Simulation summary

ZrSc2As2S2 in Pmmm was studied in PBEsol, where its average volume per atom equals 21 Å³ per atom.